First-principles data

CuCs2Te2 in C2/m, lattice fixed to that of Cs2PdTe2 | HSE06 | calculated E_gap 0.0 eV
Tb2Ba3O5Cl2 in I4/mmm, ε_biax = -1.2% in the (110) plane | HSEsol (remark: doubtful: the k-points may have missed a band edge, or a crossing of bands) | calculated E_gap 3.3 eV
Au5Sn in R32 | HSE06 | calculated E_gap 0.0 eV; vs observed: band gap 0 eV (a metal, no gap)
Ga2La in P6/mmm | PBEsol+SOC | calculated E_gap 0.0 eV; vs observed: band gap 0 eV (a metal, no gap)